DFT results

We ran RPBE on Pd at the (21-31) twin boundary in hcp Ru (one solute atom per 0.93 nm²) (remark: only its sign in r2SCAN was checked against measurements) and found that its Rice-Wang change in the work of separation per solute atom (negative if embrittling) (solute at its most stable site on either fracture surface) is -0.95 eV.